| crystal | case | theory | remark | result |
|---|---|---|---|---|
| gaseous ScCl3(SMe2) | name: trichloro(dimethyl sulfide)scandium | ωB97M-V without VV10//ωB97X-D3(BJ) | - | dipole moment 5.36 D |
| neutral H atom interacting with a neutral Cl atom in vacuum | most stable electronic state found, plus sign indicates excess positive charge on the Cl side | scalar-relativistic r2SCAN | - | dipole at 0.25 Å internuclear separation -0.31 D; dipole at 0.3 Å internuclear separation -0.28 D; dipole at 0.35 Å internuclear separation -0.30 D; dipole at 0.4 Å internuclear separation -0.37 D; dipole at 0.45 Å internuclear separation -0.43 D; dipole at 0.5 Å internuclear separation -0.48 D |
| gaseous RhH(OAc)2 | name: bis(acetato)hydridorhodium | ωB97M-V without VV10//ωB97X-D3(BJ) | - | dipole moment 0.56 D |
| gaseous Co(C6H10)(C5H5) (C6H10 has SMILES C=C(C)C(=C)C) | from the crystal with space group P21/c, 4 formula units per primitive cell | rev-vdW-DF2 | - | dipole moment 0.99 D; mean Co-C bond length 2.026 angstrom |
| gaseous CHCl | name: chloromethylene | ωB97M-V without VV10//ωB97X-D3(BJ) | a ground state's spin is unsure | dipole moment 1.58 D; static electronic polarizability (α_xx + α_yy + α_zz)/3 4.34 Å3 |
| gaseous HfCp2(NH2)2 | - | PBE0-D3(BJ) | - | dipole moment 0.31 D; HOMO level -5.69 eV; calculated E_gap (HOMO-LUMO) 5.46 eV; zero-point vibrational energy (ZPVE) 576.5 kJ mol⁻¹; standard molar entropy S°_m(298 K) 480 J/(mol K); harmonic IR peak position of the most intense band 816 cm-1 |
| neutral As atom interacting with a neutral Cs atom in vacuum | most stable electronic state found, plus sign indicates excess positive charge on the Cs side | scalar-relativistic r2SCAN | - | dipole at 1.3 Å internuclear separation 3.29 D; dipole at 1.4 Å internuclear separation 3.63 D; dipole at 1.5 Å internuclear separation 3.99 D; dipole at 1.6 Å internuclear separation 4.36 D; dipole at 1.8 Å internuclear separation 5.08 D; dipole at 2 Å internuclear separation 5.74 D |
| gaseous SiCl3(OPh) | - | PBE0-D3(BJ) | - | dipole moment 1.60 D; HOMO level -7.30 eV; calculated E_gap (HOMO-LUMO) 6.70 eV; zero-point vibrational energy (ZPVE) 266.6 kJ mol⁻¹; standard molar entropy S°_m(298 K) 442 J/(mol K); harmonic IR peak position of the most intense band 1274 cm-1 |
| gaseous Ge(hmds)2 | hmds: bis(trimethylsilyl)amido | PBE0-D3(BJ) | - | dipole moment 0.25 D; HOMO level -6.14 eV; calculated E_gap (HOMO-LUMO) 4.64 eV; zero-point vibrational energy (ZPVE) 1204.0 kJ mol⁻¹; standard molar entropy S°_m(298 K) 834 J/(mol K); harmonic IR peak position of the most intense band 865 cm-1 |
| neutral H atom interacting with a neutral Nb atom in vacuum | most stable electronic state found, plus sign indicates excess positive charge on the Nb side | scalar-relativistic r2SCAN | - | dipole at 0.25 Å internuclear separation 0.05 D; dipole at 0.3 Å internuclear separation 0.10 D; dipole at 0.35 Å internuclear separation 0.15 D; dipole at 0.4 Å internuclear separation 0.26 D; dipole at 0.45 Å internuclear separation 0.26 D; dipole at 0.5 Å internuclear separation 0.29 D |
| gaseous GaCpMe2 | - | PBE0-D3(BJ) | - | dipole moment 1.12 D; HOMO level -6.52 eV; calculated E_gap (HOMO-LUMO) 5.91 eV; zero-point vibrational energy (ZPVE) 406.9 kJ mol⁻¹; standard molar entropy S°_m(298 K) 415 J/(mol K); harmonic IR peak position of the most intense band 778 cm-1 |
| gaseous PdCl2 | - | PBE0-D3(BJ) | spin-orbit coupling is treated only roughly | dipole moment 0.00 D; HOMO level -8.18 eV; calculated E_gap (HOMO-LUMO) 2.39 eV; zero-point vibrational energy (ZPVE) 5.6 kJ mol⁻¹; standard molar entropy S°_m(298 K) 290 J/(mol K); harmonic IR peak position of the most intense band 420 cm-1 |
| gaseous SiMe2(NHtBu) | name: (tert-butylamido)dimethylsilicon | ωB97M-V without VV10//ωB97X-D3(BJ) | - | dipole moment 0.97 D |
| neutral F atom interacting with a neutral Tc atom in vacuum | most stable electronic state found, plus sign indicates excess positive charge on the Tc side | scalar-relativistic r2SCAN | - | dipole at 1.1 Å internuclear separation -3.19 D; dipole at 1.2 Å internuclear separation -2.37 D; dipole at 1.3 Å internuclear separation -1.73 D; dipole at 1.4 Å internuclear separation -0.72 D; dipole at 1.5 Å internuclear separation 0.24 D; dipole at 1.6 Å internuclear separation 1.15 D |
| gaseous Si(CF3) | name: (trifluoromethyl)silicon | ωB97M-V without VV10//ωB97X-D3(BJ) | - | dipole moment 2.13 D |
| gaseous PHBr2 | name: dibromophosphine | ωB97M-V without VV10//ωB97X-D3(BJ) | - | dipole moment 1.09 D; static electronic polarizability (α_xx + α_yy + α_zz)/3 10.7 Å3 |